Calculated properties

formula & space group & system & method & remark & result & measured \\
\hline
SiCl3N(CH3)2 adsorbed on tetragonal MoSi2(110) with mixed Mo/Si termination & - & - & optB88-vdW//rev-vdW-DF2 & the same calculation in rev-vdW-DF2 missed its lab check & ΔE_ads (negative for stable adsorption) -1.74 eV; E_f vs. CH4(g), NH3(g), SiH4(g), HCl(g) and H2(g) -2.96 eV & - \\
AlMe3 adsorbed on dried amorphous SiO2, with strained, exposed Si and 1.4 free OH per nm² & - & molecular adsorption, coverage 0.69 nm⁻² & r²SCAN+rVV10 & partly dissociated, with a bond stretched by over 18%; one small patch, and a learned potential made the glass; the surface is metastable, as it has a lower form; at best metastable, as a reacted form is lower in r2SCAN+rVV10 & shortest interfacial C-Si bond, adsorbate C to substrate Si 1.91 Å; shortest interfacial Al-O bond, adsorbate Al to substrate O 1.83 Å; largest Al-C bond length change upon adsorption 0.421 Å & - \\
amorphous InGaZnO4 & - & Zn atom (bonded to 4 O; 3.89 Å from the defect) at an O vacancy holding two H (charge 0; as two H on metals; the missing O was bonded to 2 Ga and 1 Zn; nearest metals Ga at 1.7 Å, Ga at 1.9 Å, Zn at 2.0 Å, Zn at 3.8 Å and In at 3.9 Å) & r2SCAN & not checked against measurements; a learned potential made the glass; with the core hole its sign may differ & initial-state contribution to the Zn 1s binding energy shift from the average over Zn atoms in the defect-free film -0.14 eV; initial-state Zn 1s core-level binding energy shift relative to the same atom in the defect-free structure -0.01 eV & - \\
Y2O3(111) (bixbyite, hydroxylated, bridging OH: 3.1 nm⁻²) & - & surface Y atom (bonded to 6 O, and to Cl of the adsorbate; 1.6 Å below the adsorbate-free surface's top heavy atom) beside the adsorbed product of the step O-H* + HfCl4 → O-HfCl3* + HCl, adsorption density 0.52 nm⁻² & HSE06 ΔSCF on r²SCAN+rVV10 geometries & its lab check passed, but had no case like this; the product may have lower forms; less sure for a transition metal in a compound & binding energy offset of the yttrium 3d5/2 photoemission peak from the substrate's own peak 0.24 eV & - \\
rock salt GaN with Dy on 33.3% of the cation sites & - & stress-free, one quasi-random Ga32Dy16N48 cell & HSE06 on r²SCAN+rVV10 geometries & this method missed its lab check; 4f levels left out & calculated band-gap energy (counting any defect levels) 2.32 eV & - \\
loss of CO from InH3(CO) to give InH3 in the gas phase & - & - & CCSD(T)//ωB97X-D3(BJ) & not checked against measurements & D_0 0.23 eV & - \\
adsorbate-free Mo(110) & - & C atom (bonded to H, 2 C and Hf; C-C 1.42 to 1.47 Å, C-Hf 2.47 Å) of intact adsorbed HfCp2Me2, adsorption density 0.89 nm⁻² & RPBE ΔSCF on r²SCAN+rVV10 geometries & not checked against measurements; partly dissociated, with a bond stretched by over 18%; at best metastable, as a reacted form is lower & core-level C 1s binding-energy shift (relative to C bonded to H, 2 C and Hf in gaseous HfCp2Me2, after adding the adsorbate-free surface's work function) -1.54 eV & - \\
antipolar orthorhombic Pbca ZrO2 with a germanium cation fraction of 6.25% & - & epitaxially strained to the (001) plane of the polar phase at 0% biaxial strain, in its own lowest-energy orientation, single Zr30Ge2O64 SQS & HSE06 on r²SCAN+rVV10 geometries & not checked against measurements & calculated band-gap energy (counting any defect levels) 4.93 eV & - \\
aqueous-phase conversion of [ZrCl2(OH)2(H2O)2] to [ZrCl3(OH)(H2O)2] with uptake of Cl⁻ and H⁺ and release of H2O & - & - & PBE0-D3(BJ)/SMD//B3LYP-D4 with 12 explicit outer waters & not checked against measurements, and ωB97M-V/SMD's mean absolute error on binding constants is 1.8 log units & logarithm of the equilibrium constant (log_10 K) at 25 °C -0.4 & - \\
Rh/GaN(10-10) (single adatom, bare surface) & - & - & transition-state theory on rev-vdW-DF2 with r²SCAN+rVV10's prefactor & the same calculation in r2SCAN+rVV10 missed its lab check on barriers & single-path hopping rate in the most favorable direction at 25 °C 1.2e+08 s⁻¹; single-path hopping rate in the most favorable direction at 100 °C 8.4e+08 s⁻¹; single-path hopping rate in the most favorable direction at 250 °C 7.6e+09 s⁻¹; single-path hopping rate in the most favorable direction at 400 °C 2.6e+10 s⁻¹ & - \\
charge-compensated Er-doped tetragonal HfO2 (P42/nmc) with Er on 6.25% of cation sites and vacancies on 1.56% of O sites & - & epitaxially strained to the (001) plane of the polar phase at -2% biaxial strain, in its own lowest-energy orientation, single Hf30Er2O63 SQS & r²SCAN+rVV10 & not checked against measurements & one third of the trace of the optical dielectric tensor 4.74 & - \\
silicon nitride (Si3N4) & - & recoiling Si atom, β-Si3N4 structure, PKA coordinated by 4 N, 182-atom supercell, 0 K, recoil direction ~3° from [10-10] and 51° from the direction to a bonded neighbor, impact parameter 1.1 Å with the Si atom 2.8 Å ahead & r²SCAN molecular dynamics & not checked against measurements & Ed (any lasting lattice damage) 34.2 eV; Ed (Frenkel defect, not necessarily of the primary knock-on atom) 34.2 eV & - \\
hydroxylated wz-ZnO(0001) with 5.6 bridging OH per nm² & - & reaction O-H* + O-Sn(NMe2)3* → (O)2Sn(NMe2)2* + HNMe2 (later ligand exchange; following O-H* + Sn(NMe2)4 → O-Sn(NMe2)3* + HNMe2; the grafted Sn is bonded to one O and one OH of the surface), lateral cell area of 1.08 nm² & transition-state theory on r²SCAN+rVV10 & this method missed its lab check on barriers; the polar slab has an unscreened field; the products lie above the transition state & log k (base 10, s⁻¹), 100 °C 6.5; log k (base 10, s⁻¹), 200 °C 7.9; log k (base 10, s⁻¹), 300 °C 8.8; log k (base 10, s⁻¹), 400 °C 9.4 & - \\
amorphous In-Ga-O with In:Ga = 2:1 & - & In atom (bonded to 5 O at 2.02 to 2.26 Å), defect-free quenched configuration #1 & HSE06 on r²SCAN geometries & such values missed their lab check, which had only other elements; a learned potential made the glass & ¹¹⁵In quadrupole coupling C_Q (eQV_zz/h) 126 MHz & - \\
wurtzite GaN with Si on 12.5% of the cation sites and compensating vacancies on 4.17% of the cation sites & - & stress-free, one quasi-random Ga40Si6N48 cell & r²SCAN+rVV10 & not checked against measurements & square of the thickness-mode electromechanical coupling factor kt 1.8 % & - \\
reaction CH3CHC* → CH2CHC* + H* on Si-terminated ZrSi2(021) (axes c < a < b) & - & - & rev-vdW-DF2 & not checked against measurements & energy of reaction with all species adsorbed separately -0.34 eV & - \\
TiCl4 on the Si/Ti-terminated C54 TiSi2(131) surface (a < b < c setting) & - & - & detailed balance with unit sticking on r²SCAN+rVV10//rev-vdW-DF2 & the same calculation in rev-vdW-DF2 missed its lab check on binding energies & lg(k_des/s⁻¹) at T = 200 °C -19.1; lg(k_des/s⁻¹) at T = 300 °C -12.8; lg(k_des/s⁻¹) at T = 400 °C -8.4 & - \\
hydroxylated bixbyite In2O3(111), with 3.4 bridging OH per nm² & - & reaction O-H* + Sn(iPr)(NMe2)3 → O-Sn(iPr)(NMe2)2* + HNMe2 (first ligand exchange), 1.78 nm² cell & r²SCAN+rVV10 & - & net Bader charge of the reacting H atom at the saddle point 0.56 e; net Bader charge of the reacting Sn atom at the saddle point 2.04 e; net Bader charge of the reacting N atom at the saddle point -1.19 e & - \\
anatase TiO2 supercell of 16 formula units with 2 Ti replaced by Dy and 1 O vacancy & - & lowest-energy arrangement identified, zero stress, space group P1, ideal anatase setting with a ≤ b, monodomain, clamped (constant-strain) response at 0 K & r²SCAN+rVV10 with PBEsol's Born charges and ε∞ & this method missed its lab check; the anatase cell is probably only metastable; functionals disagree on whether it's polar; the cell is polar, so this may be a frozen ferroelectric's response & smallest principal component of the static permittivity tensor 23.2; intermediate principal value of the static permittivity tensor 45.9; static relative permittivity εr (maximum principal value) 54.8 & - \\
cubic indium(III) arsenide & F-43m, cubic & substitutional Cr on the In site (Cr_In) & HSE06 & spin-orbit coupling matters here, and is left out; less sure for a partly filled d or f shell; a charge may not be stable; this method missed its lab check & (1+/0) defect level above the top of the valence band 0.03 eV; (1+/0) defect level below the bottom of the conduction band 0.40 eV & InAs (F-43m): defect level below the conduction band = 160 meV, or 0.16 eV (for Cr, donor) \\
ScBe5 & P6/mmm, hexagonal & r2SCAN lattice parameters and atomic positions & r2SCAN & - & mean Fermi velocity vF 7.03 ×10⁵ m/s & - \\
decomposition of CH3CH2OH* to CH3CH2O* + H* on the (0001) surface of ruthenium precovered with ethylbenzene at 1.3 molecules per square nanometer & - & 1.59 nm² cell, PhEt: ethylbenzene & r²SCAN+rVV10//rev-vdW-DF2 & the same calculation in rev-vdW-DF2 missed its lab check on clean surfaces' barriers; any barrier to entering the layer is left out & apparent activation barrier, referenced to the gas-phase reactant -0.14 eV & - \\
aqueous conversion of [In(C7H5O3)(OH)(H2O)4]⁺ (octahedral, singlet, ligand bound by 1 carboxyl O, protonated at phenolic O) to [In(C7H4O3)(H2O)4]⁺ (octahedral, singlet, ligand bound by 1 carboxyl O and 1 phenolic O) & - & balanced by liquid water; ligand, in any protonation state: salicylate & LC-ωPBE-D3(BJ)/SMD//B3LYP-D4 with no outer waters & not checked against measurements & Gibbs energy change under standard-state conditions at 25 °C -1.3 kJ/mol & - \\
hydroxylated monoclinic ZrO2(-111), with 4.5 bridging OH per nm² & - & C atom (in C5HF6O2; bonded to 3 F and C; one of 2 alike) of reacted hexafluoroacetylacetone (enol) (split into C5HF6O2 (on Zr) and H (on O)), coverage 0.75 per nm² & r²SCAN ΔSCF on r²SCAN+rVV10 geometries & its lab check passed, but had no case like this; other products may be lower & C 1s XPS binding energy referred to the vacuum level of the surface before adsorption and calibrated to a single measured peak 297.45 eV & - \\